First-principles data

Within r2SCAN+SOC, the (001) surface of Ti2Sn in I4/mmm (4.5 Å film) is found to have a density of states within about 0.2 eV of the Fermi energy of 1.564 states/eV per atom.
A (010) thin film of Ce₂Ru₂Al (≈10-Å-thick layer) was studied in BEEF-vdW, where its density of states within about 0.2 eV of the Fermi energy equals 3.071 states/eV per atom.
Within HSE, the (100) Ir₃Zn surface in I4/mmm, no. 139 (film thickness 3.8 Å) is found to have a calculated energy band gap of 0.00 eV.
Within B1WC, the Va_I× defect (next to 1 Zr) in CuZrI₆ in C2, no. 5 (simulation box of 32 atoms) is found to have a calculated largest E_g near the Fermi energy of 1.351 eV, a M_tot per cell of 3 μB and a max. atomic spin moment m_s of 0.335 μB.
Within optB86b-vdW, Si substituting for In (site 1 of 7) in In7P2As3Sb2 in Cm (1 in 21) is found to have a calculated HOMO-LUMO energy gap ΔE_HL of 0.000 eV.
Within GGA-PBEsol, the (101) surface of BaMn2Ge2 in I4/mmm (7.7 Å film) is found to have an E_vac − E_F of 3.48 eV.
The Fe_Cu defect in Ir₄CuAl₅ in P4/mmm, no. 123 (site fraction 1/4) was studied in r²SCAN (remark: doubtful), where its substitution energy E_sub equals -0.22 eV.
Within MACE-MPA-0 (machine-learned potential), CsHgTlCl₆ in P312, no. 149 is found to have a mean atomic volume of 37.7 A^3/atom.